Simulation summary

PBE+D3(BJ) gives cubic strontium fluoride [#225] a hole effective mass (harmonic mean over directions) of 2.117 m₀. GFN1-xTB (tight binding) predicts that ordered MoSe$_{0.75}$S$_{1.25}$ [#8] (biaxial ε$_{∥}$ = -2.4%, (100) plane) (remark: doubtful: it relaxed to a cell whose proportions differ from the given one's by over 8%) has an average volume per atom of 17.9 Å3/atom. In the lab, ZnO (wurtzite, P63mc) shows a band gap of 3.37 eV (bulk). HSE06@PBE predicts that body-centered tetragonal zinc oxide has a calculated energy band gap of 2.55 eV. PET-MAD-S 1.6+D3(BJ) (machine-learned potential) predicts that ordered MoS$_{1.5}$Se$_{0.5}$ [#31] (biaxial ε$_{∥}$ = +3%, (010) plane) has an average volume per atom of 19.5 Å3/atom. rev-vdW-DF2 gives GaAlBSb3 [Cm] a D$_{calc}$ of 5.331 g cm⁻³, an average nearest-neighbor distance of 2.380 Å, a lattice parameter a of 17.91 Å, a cell parameter along the b axis of 3.604 Å, a length of lattice vector c of 9.215 Å and an angle β between the conventional lattice vectors a and c of 97.92 degrees. WC predicts that a sheet of GeSSe (remark: doubtful) has an E$_{vac}$ − E$_{F}$ of 5.69 eV. DFT (LDA) predicts that Li2 S7 Sr1 Ta2 [#139] (at a pressure of 8 GPa) (remark: doubtful: the average over energy may be far from the value at the Fermi level itself, and can even change the other way) has an electronic DOS in a window of about ±0.4 eV centered on the Fermi energy of 0.160 states/eV per atom. DFT-PBEsol gives Mo1 Si1 Sn1 [#153] (biaxial ε$_{∥}$ = -2%, (0001) plane) an E$_{strain}$ of 13.59 meV per atom and a ⟨σ$_{∥}$⟩ (tension positive) of -7.047 GPa. PET-OMat-S (machine-learned potential) gives In3Ga3N4As2 [Cm] (+2% biaxial strain in the (001) plane) an average volume per atom of 18.0 Å3/atom. PBE+U gives Eu5 In1 Zn5 [#187] a magnetic moment of 3.32 Bohr magnetons per atom. SevenNet-0 (machine-learned potential) gives Cd1 Se1 Te1 Zn1 [#156] (+1.6% [11-20] uniaxial strain) (remark: without LO-TO splitting) a highest optical phonon frequency at Γ of 178 cm^-1. r2SCAN+rVV10 predicts that Au1 Ga1 S1 Te1 [#160] has an electronic DOS in a window of about ±0.2 eV centered on the Fermi energy of 0.091 states/eV per atom.